DFT results

r2SCAN with HSE06 band edges run on HfO2 covered by largely disordered Sr3Be, with 7 O/nm² at the interface (remark: a learned potential made the glass; doubtful) finished: hole barrier height = 4.661 eV
r²SCAN run on Yb3Ge5/diamond(100) finished: interface energy per unit area = 4.30 J m-2
r2SCAN+rVV10 run on VB(010) on top of Pd2Si(10-10) finished: ideal work of separation (W_sep) = 4.27 J m-2, minimum atom–atom distance between film and substrate = 2.14 Å, work function of VB minus that of Pd2Si = -0.87 eV
r²SCAN run on crystalline NiTc on amorphous HfO2 with 4.5 O/nm² between them (remark: a learned potential made the glass) finished: work function of the separated electrode = 5.632 eV, unrelaxed work of separation = 2.334 J m-2
HSE06 + spin-orbit coupling run on MgS/AlxGa1−xAs (x = 0.625) on Ge(110) finished: valence band offset Ev(MgS) − Ev(Al0.625Ga0.375As) = -2.459 eV, computed energy gap of MgS = 4.534 eV, computed energy gap of Al0.625Ga0.375As = 1.950 eV
r2SCAN+rVV10 run on P-3m1 Mg(OH)2(0001) on P42/mnm IrO2(101) (remark: an idealized interface; this method failed its lab check) finished: relaxed-ion inverse interface capacitance = -13.5 m²/F, relaxed-ion equivalent oxide thickness change ΔEOT = -4.7 Å
r2SCAN+rVV10 run on TbMg(110) on top of AgGaS2(101) (remark: this method failed a lab check: work of separation) finished: ideal work of separation (W_sep) = 2.10 J m-2
dielectric-dependent PBE0 run on Ga2AsP/SixHf1−xO2 (x = 0.6) interface (remark: a learned potential made the glass; this method failed its lab check) finished: computed Eg,ins = 7.980 eV
r2SCAN with HSE06 band edges run on Tl on Si(110) finished: electron barrier height = 0.71 eV, hole barrier height = 0.41 eV
r2SCAN+rVV10 run on Cmcm Sr3Sn2O7(100) on Amm2 BaTiO3(100) finished: ideal work of separation (W_sep) = 2.99 J m-2, minimum atom–atom distance between film and substrate = 1.92 Å, interface dipole potential = -2.65 eV
r2SCAN with HSE06 band edges run on MgGa2/4H-SiC(000-1) (remark: this method failed its lab check) finished: electron barrier height = 2.43 eV, hole barrier height = 0.71 eV
r2SCAN+rVV10 with HSE06 band edges run on PdTe2(0001)/TiO2(101) [I4_1/amd] Schottky contact (remark: this method failed a lab check: a barrier's change between two metals on one substrate) finished: electron barrier height = 0.33 eV, hole barrier height = 3.26 eV
r2SCAN+rVV10 run on TiW(100) [bcc (100)] on top of cubic GeTe(100) finished: minimum atom–atom distance between film and substrate = 2.45 Å, interface dipole potential = -0.75 eV
r2SCAN+rVV10 with HSE06 band edges run on Co(0001) contact to 1L-SnS (remark: the sheet didn't stay whole; this method failed a lab check: a barrier's change between two contacts, against spectra) finished: electron barrier height = 0.90 eV, hole barrier height = 1.238 eV
r2SCAN+rVV10 run on HfB12(110) on top of Rb2S3(100) finished: minimum atom–atom distance between film and substrate = 1.84 Å, interface dipole potential = -0.08 eV
r2SCAN+rVV10 run on HfNCl/TeO2 bilayer finished: binding energy Eb = 13.77 meV/Å², interlayer distance d = 3.044 Å, interface dipole energy = -0.045 eV
r2SCAN+rVV10 run on Ni(001) on a TiO2(001) (anatase structure) substrate finished: equilibrium interfacial distance d0 = 1.59 Å
r2SCAN+rVV10 with HSE06 band edges run on SnS/PtS2 bilayer (remark: this method failed a lab check: barrier for holes) finished: valence band offset Ev(PtS2) − Ev(SnS) = -1.418 eV
r²SCAN run on amorphous Mg2Y2O5 on Ge (remark: a learned potential made the glass; this method failed its lab check) finished: gate dielectric density = 4.183 g cm⁻³, electronic contribution to the insulator's dielectric constant = 3.437
r²SCAN run on PdCoO2/3C-SiC(110) finished: interface energy per unit area = -0.70 J m-2
r²SCAN run on HfO2 covered by crystalline TiAlN2, with 2 O/nm² at the interface (remark: a learned potential made the glass) finished: work function of the separated electrode = 4.581 eV, unrelaxed work of separation = 4.046 J m-2
r2SCAN with HSE06 band edges run on HfSiO4 covered by Ir3Ni (remark: a learned potential made the glass; doubtful) finished: hole barrier height = 3.752 eV
r2SCAN+rVV10 with HSE06 band edges run on Im-3m Nb(110) on P63cm YInO3(11-20) (remark: this method failed a lab check: a barrier's change between two metals on one substrate) finished: electron barrier height = 0.23 eV, hole barrier height = 3.34 eV
r2SCAN+rVV10 run on Ru(0001) on top of tetragonal GeO2(100) (remark: this method failed a lab check: work of separation) finished: ideal work of separation (W_sep) = 1.54 J m-2
r2SCAN+rVV10 run on Ta5Ge3(110) on top of cubic ZrO2(110) finished: minimum atom–atom distance between film and substrate = 1.99 Å, interface dipole potential = 1.54 eV
HSE run on substitutional Si impurity (Al or In site) at the In0.5Al0.5As/InP(001) interface, 1.43×10¹⁴ cm⁻² finished: energy at the In site in bulk InP relative to the main interface site = 0.06 eV, energy to move the dopant from the main interface site to the In site in the third atomic layer of InP = 0.00 eV, relative energy E_rel at the indium site in the 1st atomic plane of InP (main interface site taken as zero) = 0.08 eV, energy at the In site in bulk In0.5Al0.5As relative to the main interface site = 0.22 eV
r²SCAN run on RhSi/Si(111), with W segregation finished: interface energy per unit area = 1.09 J m-2
r²SCAN run on PdCu/AlAs(001) finished: interface energy per unit area = -0.06 J m-2
r2SCAN+rVV10 run on SrTiO3(110) on top of ZnSe(110) finished: ideal work of separation (W_sep) = 1.07 J m-2, minimum atom–atom distance between film and substrate = 2.00 Å, interface dipole potential = -1.70 eV
r2SCAN+rVV10 with HSE06 band edges run on V2AlC(0001)/Zr2N2S(0001) Schottky contact (remark: this method failed a lab check: a barrier's change between two metals on one substrate) finished: electron barrier height = -0.23 eV, hole barrier height = 1.66 eV
r²SCAN run on Nb3Sn/CdSe(0001) finished: interface energy per unit area = 0.19 J m-2
r2SCAN+rVV10 with HSE06 band edges run on hexagonal Co(0001)/ZnGeO3(0001) Schottky contact (remark: this method failed a lab check: a barrier's change between two metals on one substrate) finished: electron barrier height = 1.46 eV, hole barrier height = 3.00 eV